Task: estimate the r²SCAN+rVV10 with HSE06 band edges result for the Na2S(111)/Be2C(111) heterojunction, fit 2.
Answer: VBO (Na2S − Be2C) -2.31 eV and CBO (Na2S − Be2C) -0.632 eV